Computed values

PdZn7 [No. 225] | BEEF-vdW | electronic DOS in a window of about ±0.4 eV centered on the Fermi energy: 0.267 states/eV per atom